DFT results

Y₃Al₃Si₂ in No. 63 / r2SCAN meta-GGA / L* value 77 / color coordinate a* 1 / b* (CIELAB color) 1 / chroma C* 2